Computed values

When La4Th in R-3m, no. 166 is calculated with isotropic Eliashberg theory in PBEsol, the superconducting temperature by isotropic Eliashberg theory is 6.6 K.